Calculated properties

## monoclinic O<sub>9</sub>V<sub>2</sub>Zn<sub>4</sub> (P2<sub>1</sub>, No. 4), element: O, face: (1 0 1)
r2SCAN+U results
formation energy of a surface O vacancy: 1.95 eV

## trigonal AlCo<sub>2</sub> (P-3m1, No. 164), (10-10) slab
r²SCAN results
surface energy per unit area: 2.46 J/m^2

## CaGa2P2 (P63/mmc), temperature: 300
Boltzmann equation in PET-MAD, on a structure that the potential relaxed and DFT didn't results
direction-averaged lattice thermal conductivity at 300 K from the phonon BTE with a machine-learning interatomic potential: 8.55 W m-1 K-1
MLIP-BTE lattice thermal conductivity κ<sub>L</sub> in the best-conducting direction at 300 K: 9.11 W m-1 K-1
lowest principal lattice thermal conductivity (LTC) at 300 K from a phonon BTE calculation with a machine learning potential (MLP): 7.44 W m-1 K-1
κ<sub>L</sub> anisotropy (max/min) at 300 K from the phonon BTE with an ML potential: 1.22
isotopically pure mean κ<sub>L</sub> at 300 K (MLIP, BTE): 8.76 W m-1 K-1
mean frequency-normalised phonon linewidth at 300 K from MLIP-based Boltzmann transport: 0.95 %

## orthorhombic AlTa (Cmmm, No. 65)
r²SCAN results
r2SCAN-calculated oxygen adsorption energy ΔE_O: -2.398 eV